Compound  Symmetry  System  Method  Remark  E_surf [J/m²]
CaZnP  C2/m  (001) surface, 12.5 Å film  PBEsol  -  0.54
AlAsGaN  No. 17  (110) surface, slab thickness = 7.1 Å  r2SCAN  -  0.36
Nb2W6Mo3  C2/m  (110) surface, 4.4 Å film  HSE06  doubtful: it includes the strain energy of another functional's geometry  3.37
AgCePb  No. 186  (10-10) surface, slab thickness = 4.2 Å  r2SCAN  doubtful: it includes the strain energy of another functional's geometry  1.04
As2Ni8Sn  No. 2  (100) surface, slab thickness = 12.3 Å  HSE06  doubtful: it includes the strain energy of another functional's geometry  1.48
GaInLaY  No. 99  (110) surface, slab thickness = 5.2 Å  PBEsol  -  0.99
AuCa4Zn  No. 123  (110) surface, slab thickness = 10.3 Å  HSE06  doubtful: it includes the strain energy of another functional's geometry  0.57
Ti2Ag  I4/mmm  (101) surface, 14.1 Å film  LDA  doubtful: it includes the strain energy of another functional's geometry  2.31